Calculations on BaZr(BO3)2 [R-3c] (at 300 K) with r²SCAN yield a median free path of the heat carriers of 4.8 nm, a median speed of heat-carrying phonons of 2.2 km s⁻¹ and a median lifetime of heat-carrying phonons of 2.3 ps. With r2SCAN+U, we obtain for rhombohedral Ni2MnSnO6 [R3] (temperature: 300 K) a median free path of the heat carriers of 120 nm, a median speed of heat-carrying phonons of 3.7 km s⁻¹ and a median lifetime of heat-carrying phonons of 24 ps. With r2SCAN+U, we obtain for monoclinic NiMnSc2O6 [P21/c] (temperature: 300 K) a median free path of the heat carriers of 20 nm, a median speed of heat-carrying phonons of 3.9 km s⁻¹ and a median lifetime of heat-carrying phonons of 5.0 ps. Calculations on rhombohedral Cs2Sn(IO3)6 [R-3] (temperature: 600 K) with r²SCAN yield a median free path of the heat carriers of 7.0 nm, a median speed of heat-carrying phonons of 1.8 km s⁻¹ and a median lifetime of heat-carrying phonons of 3.9 ps. With r²SCAN, we obtain for Ca2ZnN2 [I4/mmm] (at 600 K) a median free path of the heat carriers of 13 nm, a median speed of heat-carrying phonons of 3.3 km s⁻¹ and a median lifetime of heat-carrying phonons of 3.7 ps. With r2SCAN+U, we obtain for WMo2O6 [P42/mnm] (at 600 K) a median free path of the heat carriers of 49 nm, a median speed of heat-carrying phonons of 3.0 km s⁻¹ and a median lifetime of heat-carrying phonons of 14 ps. Calculations on trigonal Ga4Al2O9 [P-3c1] (temperature: 600 K) with r²SCAN yield a median free path of the heat carriers of 31 nm, a median speed of heat-carrying phonons of 4.5 km s⁻¹ and a median lifetime of heat-carrying phonons of 6.8 ps. With r²SCAN, we obtain for hexagonal AlB2 [P6/mmm] (temperature: 300 K) a median free path of the heat carriers of 13 nm, a median speed of heat-carrying phonons of 8.1 km s⁻¹ and a median lifetime of heat-carrying phonons of 1.8 ps.